compound & space group & case & theory & surface energy [J/m2] \\
\hline
TiNi3 & I4/mmm & (100) surface, 7.1 Å film & r2SCAN & 2.68 \\